Computed values

[RPBE] Ti5Ge4 [Pnma] (remark: +1.34 eV on another face): RPBE adsorption energy difference E_ads(H) − E_ads(N) = 0.63 eV